Fe on Ga's site with added H near the interface of Si3N4 on the polar faces of GaN, 3.2 Å into the GaN from interface 1, the Ga face, (0001), of GaN against Si3N4 by hybrid DFT (HSE06) (remark: one site in one model; its depth differs with its charge) => net spin magnetic moment in charge state 0 4 Bohr magnetons, largest atomic Hirshfeld spin population, on Fe, charge state 0 3.54 Bohr magnetons
pristine p(2×2)-reconstructed Si(100) with buckled dimers, Mo atom (in ClMoO2; bonded to 2 O and Cl, and to Si of the surface) of reacted MoO2Cl2 (split into ClMoO2 (on Si) and Cl (on Si)), coverage 0.85 per nm² by PBEsol ΔSCF on r²SCAN+rVV10 geometries (remark: its lab check passed, but had no case like this; its calibration, in a metal, may not carry over; other products may be lower; less sure, as electrons probably drifted into a level that the hole pulls down; about the mean of a spin-split line; less sure for a transition metal in a compound) => Mo 3d5/2 core ionization energy (relative to the vacuum level of the surface with no adsorbate, calibrated using one experimental peak) 234.13 eV
AlN, Hf-vacancy pair ($\mathrm{Hf_{Al}}$–$\mathrm{V_{N}}$), net spin 1 μB at charge +1 and 2 μB at charge 0 by DD-r²SCAN => (+/0) charge transition level above the VBM 3.81 eV, donor ionization energy (+/0) 2.84 eV
a-Si$_3$N$_4$ slab carrying 4.3 F and 4.3 NH per nm² of surface, etch step (*N)2(*NH)SiF + HCl(g) → (*N)(*NH)SiClF + *NH (HCl breaking the Si-N back bond (to *N)), at the Si that starts bonded to F at 1.59, N at 1.69, N at 1.80 and N at 1.84 Å, whose 1.80 Å bond breaks, 1.16 nm² cell by transition-state theory on HSE06-D3(BJ)//r²SCAN+rVV10 (remark: r2SCAN+rVV10 missed its lab check on barriers; its edge-sharing tetrahedra may be unusually reactive; one patch of a glass that a learned potential made; one site of one small amorphous model; the surface is metastable, as it has a lower form) => log10 of the reaction rate per free site in s⁻¹ from the gas phase at 1 Torr and 25 °C -12.3, log10 of the reaction rate per free site in s⁻¹ from the gas phase at 1 Torr and 250 °C -6.2, log10 of the reaction rate per free site in s⁻¹ from the gas phase at 1 Torr and 600 °C -3.0, log10 of the forward rate constant (s⁻¹) at 25 °C, starting from the adsorbed reactant -9.1, log10 of the forward rate constant (s⁻¹) at 250 °C, starting from the adsorbed reactant -0.3, log10 of the forward rate constant (s⁻¹) at 600 °C, starting from the adsorbed reactant 4.4
non-crystalline In–Ga–Zn oxide with [In]:[Ga]:[Zn] = 1:2:1, O atom (bonded to 1 In, 1 Ga and 1 Zn; 3.28 Å from the defect) at interstitial H (charge -1; as H on metal; nearest metals Ga at 1.6 Å, Zn at 2.1 Å, In at 2.8 Å, Zn at 3.0 Å and Zn at 3.2 Å) by HSE06 on r²SCAN geometries (remark: such values missed their lab check; a learned potential made the glass; usually not the lowest form at this charge) => ¹⁷O C_Q 5.46 MHz
Si$_3$Ge (space group P-4m2) in which O replaces 2.08% of the Si atoms (7.5×10²⁰ cm⁻³), ordered alloy, periodic array of neutral dopants, site beside 2 Si and 2 Ge, at the undoped r2SCAN lattice, a competing form, site symmetry m by DFT (r2SCAN) (remark: not checked against measurements) => total-energy difference relative to the preferred form with mm2 site symmetry 0.83 eV, mean bond distance between the oxygen atom and its first neighbours 2.287 Å, minimum nearest-neighbour distance of O 1.739 Å, length of the longest bond between oxygen and its nearest neighbours 3.066 Å, deviation of the oxygen position from the ideal site 0.77 Å
GaN(10-10), with one NH2 on each top Ga and one H on each top N, after adsorbing 1.0 HCl per nm², 0.99 nm² cell by r²SCAN+rVV10 => vacuum level shift relative to the unmodified surface, referenced to the electrostatic potential deep in the slab 0.81 eV
MgZnO$_2$ in space group Pmc2₁ doped to 1.3×10²¹ cm⁻³ with Al on the Zn sublattice (6.25% of sites), ordered alloy, periodic array of neutral dopants, at the undoped r2SCAN lattice, no spin-orbit coupling by LAK on r²SCAN geometries (remark: not checked against measurements) => rms electron–impurity matrix element times supercell volume at momentum transfer 0.74 Å⁻¹, 1.26 eV from the band edge 15 eV Å³
N diffusion along the Σ7 (321)[-111] symmetric tilt grain boundary in bcc Ta by RPBE (remark: the same calculation in r2SCAN missed its lab check) => segregation energy from the Ta lattice interior, most stable bulk site as reference (negative = stable segregation) -0.32 eV
SiH$_2$Cl$_2$(ads) → SiH$_2$Cl(ads) + Cl(ads) on Me-amd-precovered (3.2 nm⁻²) Co/Si-terminated CoSi(100), 1.56 nm² cell, Me-amd: N,N'-dimethylacetamidinate by r²SCAN+rVV10//rev-vdW-DF2 (remark: the same calculation in rev-vdW-DF2 missed its lab check on clean surfaces' barriers; the layer has a lower arrangement that the search missed; any barrier to entering the layer is left out; the slab's lower magnetic state isn't used) => E$_{TS}$ relative to the gas-phase reactant -0.27 eV
SiClI(a) → SiI(a) + Cl(a) on CoSi$_2$(110)-Co/Si by harmonic transition-state theory on RPBE//rev-vdW-DF2 (remark: the barrier may be too low, as DFT didn't follow the whole path) => log10(k$_1$/s⁻¹), forward step, T = 200 °C 7.5, log10(k$_1$/s⁻¹), forward step, T = 300 °C 8.4, log10(k$_1$/s⁻¹), forward step, T = 400 °C 9.0, log10 of the reverse rate constant in s⁻¹ at 300 °C, per site at unit coverages 5.5
interstitial H near the interface of SiO2 on relaxed Si0.25Ge0.75(001), 1.8 Å into the Si0.25Ge0.75 from interface 2, bonded to 1 Ge + 1 Si at charge +1, bonded to 1 Si at charge -1 by hybrid DFT (HSE06) (remark: one site in one model; this method missed its lab check) => (+1/-1) charge transition level above the VBM of Si$_{0.25}$Ge$_{0.75}$ 0.16 eV, depth of the (+1/-1) level below the Si$_{0.25}$Ge$_{0.75}$ conduction band minimum 0.67 eV, ε(+1/-1) − E$_{VBM}$, a-SiO$_2$ 4.54 eV, CTL (+1/-1) depth below the a-SiO$_2$ CBM 2.93 eV
adsorbed zinc cluster of 2 atoms on clean MgO(100), lowest form found, unreacted with the surface by rev-vdW-DF2 (remark: the same calculation in r2SCAN+rVV10 missed its lab check) => energy gain per atom on clustering of isolated adatoms (positive if clustering is favourable) 0.02 eV, energy to remove one atom from the cluster as an isolated adatom 0.03 eV, ΔE per atom relative to bulk metal 0.92 eV, cohesive energy per atom of the adsorbed cluster, including its bonding to the surface, vs. free atoms (positive = bound) 0.18 eV
reaction MoCp2Cl2* + Al(CH3)3* → MoCp2Cl* + Al(CH3)3Cl* on Mo(110) by harmonic transition-state theory on r²SCAN+rVV10//rev-vdW-DF2 (remark: the same calculation in rev-vdW-DF2 missed its lab check on barriers; the barrier may be far too high, as the path may not begin at the reactant's lowest pose; only an estimate, as no saddle converged) => log10 k$_{fwd}$ (s⁻¹ per site, unit coverages) at 200 °C 7.4, log10 k$_{fwd}$ (s⁻¹ per site, unit coverages) at 300 °C 8.5, log10 k$_{fwd}$ (s⁻¹ per site, unit coverages) at 400 °C 9.2
AlMo$_3$ [Pm-3n, no. 223], unsupported (110) film with a thickness of 0.61 nm, made, 7 atomic layers, both faces Mo-terminated and cut 0.87 Å above the next Al layer, 300 K, current along [1-10] by DFT (r2SCAN) (remark: not checked against measurements; magnetic here, unlike the bulk, perhaps spuriously; functionals differ widely on its moments) => ballistic conductance per unit width G/W 3.20 G₀/nm, ballistic Landauer conductance per cross-sectional area G/A 0.404 ×10¹⁵ S/m², ballistic G/A as a fraction of the bulk value 0.814, conductivity relative to bulk at the same constant relaxation time 0.557, percentage of ballistic conductance carried by majority-spin electrons 46 %
In substituting for Cu at the (112)[1-10] symmetric tilt grain boundary in θ-CuAl2, substituting for Cu 1.5 Å from the boundary plane, one solute atom per 0.83 nm² by DFT (r2SCAN) (remark: not checked against measurements) => segregation energy E$_{seg}$ (zero: solute substituting in bulk CuAl$_2$, negative: bound) -0.29 eV
polar orthorhombic (Pca21) ZrO2 with Ge on 6.25% of the cation sites and Ti on 6.25% of the cation sites, stress-free, one quasi-random Zr28Ge2Ti2O64 cell, single domain, axis 1 the long one and 3 along the polarization as counted from fluorite by r²SCAN+rVV10 (remark: not checked against measurements; the polar phase is strongly distorted; uncertain, as one strain is very soft) => piezo coefficient d33 -4.9 pm/V, piezo coefficient d31 -5.1 pm/V, piezo coefficient d32 -2.1 pm/V, piezo coefficient d15 -8.5 pm/V, piezo coefficient d24 18.9 pm/V
alpha-Al$_2$O$_3$ [R-3c, no. 167], C-Ca pair ($\mathrm{C_{Al}}$–$\mathrm{Ca_{Al}}$), in its lowest form at each charge by DFT (r2SCAN) (remark: not checked against measurements) => V$_{rel}$ (q = -1, E$_F$ = VBM) 14.4 Å^3, charge-state -1 relaxation volume, Fermi level pinned to the conduction band edge 6.5 Å^3
a-As$_2$Se$_3$, reaction As-Se + NH3 → As-NH2 + H-Se of one molecule with one As-Se bond, at one 2.42 Å bond picked as typical, with the attacked As bonded to 3 Se, and the leaving Se to 2 As at an angle of 100° to the bond by r²SCAN+rVV10 (remark: this method missed its lab check on reaction energies; a learned potential made the glass) => Gibbs free energy of reaction at 25 °C with each gas at 1 bar 1.66 eV, Gibbs free energy of reaction at 400 °C with each gas at 1 bar 2.23 eV, Gibbs free energy of reaction at 900 °C with each gas at 1 bar 2.92 eV
Ti2AlC [P63/mmc], Pt migration by the vacancy mechanism, on Al's site, paired with a vacancy of Al by DFT (r2SCAN) (remark: not checked against measurements; activation energies built on it missed their lab check) => barrier to migration parallel to the (001) plane 0.91 eV, highest saddle-point energy for solute jumps, relative to the most stable solute–vacancy pair 0.28 eV
PH3 adsorbed on bare zinc-blende ZnS(110), coverage 0.82 per nm², intact by HSE06-D3//r²SCAN+rVV10 (remark: the same calculation in r2SCAN+rVV10 missed its lab check) => E$_{ad}$ (negative values indicate attraction to the surface) -0.88 eV
monoclinic HfO$_2$ [P2$_1$/c, no. 14], Ni substituting for Hf ($\mathrm{Ni_{Hf}}$), charge -2, 2 unpaired electrons by DFT (r2SCAN) => off-centre shift of nickel relative to the lattice site 0.23 Å
gas-phase dissociation IrCp(NCMe)⁺ (rearranged) → IrCp + MeCN⁺, NCMe: acetonitrile by ωB97M-V//ωB97X-D3(BJ) (remark: not checked against measurements) => ΔE$_{diss}$(0 K) 8.00 eV
amorphous InGaZnO4 (cooled at 3 K/ps), In atom (bonded to 6 O; 3.87 Å from the defect) at an O vacancy with one H 2.3 Å away (charge -1; as H on metal; the missing O was bonded to 2 In and 1 Ga; the metals nearest to the vacant site are Ga at 1.4 Å, In at 1.8 Å, In at 2.2 Å, Ga at 3.3 Å and Zn at 3.5 Å) by DFT (r2SCAN) (remark: such values missed their lab check, which had only other elements; a learned potential made the glass; metals trap two of the electrons, and in HSE06 such forms are almost never as stable as charge +1) => ¹¹⁵In quadrupolar coupling constant C_Q 123 MHz, η$_Q$ 0.70
amorphous ternary oxide containing indium and gallium in a mole ratio of 2 to 1, O atom (bonded to 3 In and 1 Ga; 2.51 Å from the defect) at an O vacancy holding one H (charge +1; as H on metal; the missing O was bonded to 3 In and 1 Ga; nearest metals In at 2.2 Å, In at 2.2 Å, In at 2.2 Å, Ga at 2.3 Å and Ga at 4.0 Å) by DFT (r2SCAN) (remark: not checked against measurements; a learned potential made the glass; without the cell's charged background, about 0.2 eV higher per unit of positive charge; with the core hole its sign may differ) => initial-state contribution to the O 1s binding energy shift from the average over O atoms in the defect-free film 0.66 eV, O 1s binding energy shift in the initial-state approximation, relative to the same atom without the defect 0.35 eV
reaction Ti(CH3CH(CH3)O)* + H* → Ti* + CH3CH(CH3)OH* on Si/Ti-terminated C54-TiSi2(131) (axes a < b < c) by RPBE//rev-vdW-DF2 (remark: the saddle is only one stage's, and another may be higher; DFT didn't follow the whole path) => reaction barrier referenced to the separately adsorbed reactants 1.93 eV
cleavage of H$_2$O* into OH* and H* on the (111) face of rhodium predosed with 2.5 Me-amd per square nanometre, 1.57 nm² cell, Me-amd: N,N'-dimethylacetamidinate by r²SCAN+rVV10//rev-vdW-DF2 (remark: the same calculation in rev-vdW-DF2 missed its lab check on clean surfaces' barriers; the slab's lower magnetic state isn't used) => barrier height from the adsorbed reactant to the transition state 0.81 eV, E$_{TS}$ − E(separately adsorbed products) 0.97 eV
gaseous GeH2(SiH3), name: dihydrido(silyl)germanium by G0W0@ωB97X-D3(BJ)//ωB97X-D3(BJ) (remark: not checked against measurements) => binding energy of occupied level 7, counted from the highest, with levels of like energy grouped 16.7 eV, binding energy of occupied level 8, counted from the highest, with levels of like energy grouped 17.2 eV, binding energy of occupied level 9, counted from the highest, with levels of like energy grouped 18.6 eV, binding energy of occupied level 10, counted from the highest, with levels of like energy grouped 18.9 eV
non-crystalline In–Ga–Zn oxide with [In]:[Ga]:[Zn] = 2:3:1, Ga atom (bonded to 4 O; 3.52 Å from the defect) at an O vacancy holding two H (charge 0; as two H on metals; the missing O was bonded to 2 In and 1 Ga; nearest metals Ga at 1.8 Å, In at 2.1 Å, In at 2.5 Å, Ga at 3.0 Å and Zn at 3.0 Å) by DFT (r2SCAN) (remark: not checked against measurements; a learned potential made the glass; with the core hole its sign may differ) => initial-state contribution to the Ga 1s binding energy shift from the average over Ga atoms in the defect-free film -0.07 eV, Ga 1s binding energy shift in the initial-state approximation, relative to the same atom without the defect 0.22 eV
gaseous Pt(NH2)3Cp by ωB97X-D3(BJ) (remark: a ground state's spin is unsure) => permanent electric dipole moment (μ) 3.03 D
monoclinic O$_2$Zr [P2$_1$/c, no. 14], Ge-Si pair ($\mathrm{Ge_{Zr}}$–$\mathrm{Si_{Zr}}$), charge +1, spin 1/2, about C1 symmetry, nucleus: Zr with 7 O at 2.04 to 2.29 Å, 2.19 Å from the atom with the most spin by r²SCAN on HSE06 geometries => ⁹¹Zr quadrupole coupling constant C$_Q$ -29.7 MHz, Voronoi atomic spin population ρ -0.003 electrons
formation of Cl⁻ and neutral LaCl$_2$(thf) by DEA to LaCl$_3$(thf) in the gas phase, thf: tetrahydrofuran by r²SCAN-D4//ωB97X-D3(BJ) (remark: not checked against measurements) => thermodynamic energy threshold E$_{thr}$ at 0 K 1.97 eV